Ir on Si's site in alpha-quartz SiO2 [P3221] (charge -3, spin 1, about C1 symmetry, nucleus: O with 1 Si at 1.56 Å and 1 Ir at 2.18 Å, 2.18 Å from the atom with the most spin) was studied in HSE (remark: the ground state is unsure), where its isotropic part of the ¹⁷O hyperfine tensor equals -58.1 MHz, its ¹⁷O axial hyperfine parameter b with A∥ = a + 2b equals -9.30 MHz, its nuclear quadrupole coupling constant of ¹⁷O equals -3.88 MHz, its nuclear quadrupole coupling asymmetry η equals 0.62, its integrated spin magnetization in the atom's Voronoi volume equals 0.150 electrons and its integrated s spin density inside the atomic PAW sphere equals 0.014 electrons.